reaction Ti(N(CH3)2)4* → Ti(N(CH3)2)3* + N(CH3)2* on Si-terminated C54-TiSi2(111) precovered with 5.5 I per nm², 1.82 nm² cell by harmonic transition-state theory on r2SCAN+rVV10//rev-vdW-DF2 (remark: the same calculation in rev-vdW-DF2 missed its lab check on clean surfaces' barriers; the barrier may be too high, as the path starts above the reactants' lowest state; the layer rearranges into a higher form than its reference, and a lower one may exist; may be too fast, as any rise to the separated fragments isn't counted) -> base-10 logarithm of the forward reaction rate constant in s⁻¹ at 200 °C 5.9, base-10 logarithm of the forward reaction rate constant in s⁻¹ at 300 °C 6.6, base-10 logarithm of the forward reaction rate constant in s⁻¹ at 400 °C 7.1
rutile SnO2 [P42/mnm], Al on Sn's site next to Zn on Sn's site, charge -2, spin 1/2, about Cs symmetry, nucleus: Sn with 6 O at 2.06 to 2.10 Å, 3.56 Å from the atom with the most spin by r2SCAN on HSE06 geometries (remark: the isotropic part lacks core polarization) -> a_iso(¹¹⁹Sn) 29.7 MHz, A_dip(¹¹⁹Sn) (A∥ = A_iso + 2A_dip) -0.42 MHz